Calculated properties

At the HSE06 level, a chromium–indium defect pair (Crᵢ–In_Si) in diamond cubic Si [Fd-3m] (charge +1, spin 2, about Cs symmetry, nucleus: Cr with 9 Si at 2.52 to 2.85 Å and 1 In at 2.61 Å, part of the defect and with the most spin) (remark: transition-metal guests' couplings missed their lab check; the orbital term is left out, and may be large) shows a ⁵³Cr A-tensor principal component of smallest magnitude of 12.2 MHz, an intermediate-magnitude principal HFCC Aii(⁵³Cr) of 20.0 MHz, a largest-magnitude principal HFCC Aii(⁵³Cr) of 20.7 MHz and a core spin-polarisation contribution to the ⁵³Cr Fermi contact term of 50.6 MHz.